## K4Ce3HfSe8 (R-3m)
r2SCAN+rVV10 results
main component V_zz of the EFG tensor at Hf: -5.02 ×10²¹ V/m²
EFG asymmetry (Hf): 0.00
absolute value of eQV_zz/h at the hafnium nucleus: 409 MHz
highest zero-field quadrupole resonance frequency of the Hf nuclei: 87.6 MHz

## TaNi9Sb2 (P4/mmm, no. 123)
r2SCAN results
main component V_zz of the EFG tensor at Ta: 4.56 ×10²¹ V/m²
EFG asymmetry (Ta): 0.00
absolute value of eQV_zz/h at the tantalum nucleus: 350 MHz
highest zero-field quadrupole resonance frequency of the Ta nuclei: 74.9 MHz
main component V_zz of the EFG tensor at Sb: 2.66 ×10²¹ V/m²
EFG asymmetry (Sb): 0.00

## C8H4MnO4 (P2/c)
r2SCAN+rVV10 results
main component V_zz of the EFG tensor at Mn: -2.83 ×10²¹ V/m²
EFG asymmetry (Mn): 0.99
absolute value of eQV_zz/h at the manganese nucleus: 22.6 MHz
highest zero-field quadrupole resonance frequency of the Mn nuclei: 5.97 MHz

## La3YSb2 (Ibam, no. 72)
r2SCAN+rVV10 results
main component V_zz of the EFG tensor at Y: -3.30 ×10²¹ V/m²
EFG asymmetry (Y): 0.57
main component V_zz of the EFG tensor at Sb: 3.77 ×10²¹ V/m²
EFG asymmetry (Sb): 0.13
absolute value of eQV_zz/h at the antimony nucleus: 49.5 MHz
highest zero-field quadrupole resonance frequency of the Sb nuclei: 14.8 MHz

## Ba4BiTe2Br (I4/mmm)
r2SCAN+rVV10 results
main component V_zz of the EFG tensor at Bi: -9.28 ×10²¹ V/m²
EFG asymmetry (Bi): 0.00
absolute value of eQV_zz/h at the bismuth nucleus: 94.7 MHz
highest zero-field quadrupole resonance frequency of the Bi nuclei: 15.8 MHz
main component V_zz of the EFG tensor at Te: 0.93 ×10²¹ V/m²
EFG asymmetry (Te): 0.00

## ThSe4Br6 (P-1, no. 2)
r2SCAN+rVV10 results
main component V_zz of the EFG tensor at Th: -13.0 ×10²¹ V/m²
EFG asymmetry (Th): 0.54
absolute value of eQV_zz/h at the thorium nucleus: 977 MHz
highest zero-field quadrupole resonance frequency of the Th nuclei: 279 MHz

## Ta4GeB2As (P-6m2, no. 187)
r2SCAN results
main component V_zz of the EFG tensor at Ge: -13.5 ×10²¹ V/m²
EFG asymmetry (Ge): 0.00
absolute value of eQV_zz/h at the germanium nucleus: 64.1 MHz
highest zero-field quadrupole resonance frequency of the Ge nuclei: 10.7 MHz
main component V_zz of the EFG tensor at B: 0.00 ×10²¹ V/m²
main component V_zz of the EFG tensor at As: -2.82 ×10²¹ V/m²

## FeP2O7 (P21/m)
r2SCAN+U results
main component V_zz of the EFG tensor at Fe: 1.27 ×10²¹ V/m²
EFG asymmetry (Fe): 0.23

## La12GaSi5 (Immm, no. 71)
r2SCAN results
main component V_zz of the EFG tensor at Ga: -4.79 ×10²¹ V/m²
EFG asymmetry (Ga): 0.73
absolute value of eQV_zz/h at the gallium nucleus: 19.8 MHz
highest zero-field quadrupole resonance frequency of the Ga nuclei: 10.7 MHz

## KTlSe3 (Cmc21, no. 36)
r2SCAN+rVV10 results
main component V_zz of the EFG tensor at K: -0.77 ×10²¹ V/m²
EFG asymmetry (K): 0.02
absolute value of eQV_zz/h at the potassium nucleus: 1.13 MHz
highest zero-field quadrupole resonance frequency of the K nuclei: 0.564 MHz
main component V_zz of the EFG tensor at Tl: 13.1 ×10²¹ V/m²
EFG asymmetry (Tl): 0.65

## Y3BeCrS7 (P63, no. 173)
r2SCAN results
main component V_zz of the EFG tensor at Cr: -1.08 ×10²¹ V/m²
EFG asymmetry (Cr): 0.00
absolute value of eQV_zz/h at the chromium nucleus: 3.91 MHz
highest zero-field quadrupole resonance frequency of the Cr nuclei: 1.95 MHz

## Ti4Ni15Ga (P4/mmm, no. 123)
r2SCAN results
main component V_zz of the EFG tensor at Ga: 0.28 ×10²¹ V/m²
EFG asymmetry (Ga): 0.00
absolute value of eQV_zz/h at the gallium nucleus: 1.15 MHz
highest zero-field quadrupole resonance frequency of the Ga nuclei: 0.577 MHz

## Y2RuIr3P4 (P-4m2, no. 115)
r2SCAN results
main component V_zz of the EFG tensor at Y: -0.35 ×10²¹ V/m²
EFG asymmetry (Y): 0.54
main component V_zz of the EFG tensor at Ru: -4.92 ×10²¹ V/m²
EFG asymmetry (Ru): 0.00
absolute value of eQV_zz/h at the ruthenium nucleus: 54.7 MHz
highest zero-field quadrupole resonance frequency of the Ru nuclei: 16.4 MHz

## Gd3RhAl3Ge2 (P-62m, no. 189)
r2SCAN results
main component V_zz of the EFG tensor at Gd: 4.30 ×10²¹ V/m²
EFG asymmetry (Gd): 0.09
absolute value of eQV_zz/h at the gadolinium nucleus: 132 MHz
highest zero-field quadrupole resonance frequency of the Gd nuclei: 66.0 MHz
main component V_zz of the EFG tensor at Rh: 2.20 ×10²¹ V/m²
EFG asymmetry (Rh): 0.00

## YBi2SbO8 (Cmmm, no. 65)
r2SCAN results
main component V_zz of the EFG tensor at Y: 14.5 ×10²¹ V/m²
EFG asymmetry (Y): 0.01
main component V_zz of the EFG tensor at Bi: -12.5 ×10²¹ V/m²
EFG asymmetry (Bi): 0.76
absolute value of eQV_zz/h at the bismuth nucleus: 127 MHz
highest zero-field quadrupole resonance frequency of the Bi nuclei: 20.2 MHz

## TiSe2 (R-3m)
r2SCAN+rVV10 results
main component V_zz of the EFG tensor at Ti: -2.29 ×10²¹ V/m²
EFG asymmetry (Ti): 0.00
absolute value of eQV_zz/h at the titanium nucleus: 13.7 MHz
highest zero-field quadrupole resonance frequency of the Ti nuclei: 2.93 MHz
main component V_zz of the EFG tensor at Se: -4.43 ×10²¹ V/m²
EFG asymmetry (Se): 0.01

## La2Zr3Si4 (P21/c, no. 14)
r2SCAN results
main component V_zz of the EFG tensor at La: 12.4 ×10²¹ V/m²
EFG asymmetry (La): 0.40
absolute value of eQV_zz/h at the lanthanum nucleus: 61.8 MHz
highest zero-field quadrupole resonance frequency of the La nuclei: 13.0 MHz

## LaCu4AsP2 (P4/nmm, no. 129)
r2SCAN results
main component V_zz of the EFG tensor at La: -1.32 ×10²¹ V/m²
EFG asymmetry (La): 0.00
absolute value of eQV_zz/h at the lanthanum nucleus: 6.57 MHz
highest zero-field quadrupole resonance frequency of the La nuclei: 1.41 MHz
main component V_zz of the EFG tensor at Cu: -1.03 ×10²¹ V/m²
EFG asymmetry (Cu): 0.30

## Ba7RhAu3 (Cm, no. 8)
r2SCAN results
main component V_zz of the EFG tensor at Rh: 4.41 ×10²¹ V/m²
EFG asymmetry (Rh): 0.55

## Rb3BeH5 (I4/mcm)
r2SCAN results
main component V_zz of the EFG tensor at Be: -0.047 ×10²¹ V/m²
EFG asymmetry (Be): 0.00
absolute value of eQV_zz/h at the beryllium nucleus: 0.060 MHz
highest zero-field quadrupole resonance frequency of the Be nuclei: 0.030 MHz

## Ni14PtCu (Amm2, no. 38)
r2SCAN results
main component V_zz of the EFG tensor at Cu: -1.46 ×10²¹ V/m²
EFG asymmetry (Cu): 0.57
absolute value of eQV_zz/h at the copper nucleus: 7.74 MHz
highest zero-field quadrupole resonance frequency of the Cu nuclei: 4.08 MHz

## Ba2NbVO6 (I4/mmm)
r2SCAN+U results
main component V_zz of the EFG tensor at Ba: 1.11 ×10²¹ V/m²
EFG asymmetry (Ba): 0.00
absolute value of eQV_zz/h at the barium nucleus: 6.34 MHz
highest zero-field quadrupole resonance frequency of the Ba nuclei: 3.17 MHz
main component V_zz of the EFG tensor at Nb: -3.45 ×10²¹ V/m²
EFG asymmetry (Nb): 0.00

## CaIrGe (P4/nmm, no. 129)
r2SCAN results
main component V_zz of the EFG tensor at Ca: -1.17 ×10²¹ V/m²
EFG asymmetry (Ca): 0.00
absolute value of eQV_zz/h at the calcium nucleus: 1.15 MHz
highest zero-field quadrupole resonance frequency of the Ca nuclei: 0.247 MHz
main component V_zz of the EFG tensor at Ge: -2.24 ×10²¹ V/m²
EFG asymmetry (Ge): 0.00

## RbPbIO6 (P6322, no. 182)
r2SCAN results
main component V_zz of the EFG tensor at I: 2.59 ×10²¹ V/m²
EFG asymmetry (I): 0.00
absolute value of eQV_zz/h at the iodine nucleus: 43.1 MHz
highest zero-field quadrupole resonance frequency of the I nuclei: 12.9 MHz
main component V_zz of the EFG tensor at O: 13.8 ×10²¹ V/m²
EFG asymmetry (O): 0.69